First-principles data

Within r²SCAN, an O atom (bonded to 2 In and 2 Ga; 2.80 Å from the defect) at an O vacancy holding two H (charge 0; as two H on metals; the missing O was bonded to 2 In and 1 Zn; nearest metals In at 2.0 Å, Zn at 2.1 Å, In at 2.1 Å, Zn at 3.6 Å and Zn at 3.6 Å) in amorphous InGaZnO4 of low density (5.53 g/cm³) (remark: such values missed their lab check; a learned potential made the glass) is found to have a quadrupole coupling C_Q of ¹⁷O of -2.08 MHz and a field-gradient asymmetry η of 0.75.